MgZn3Se2STe [No. 8]
functional: HSE06
mean distance from the Mg site to its 4 nearest neighbours: 2.578 Å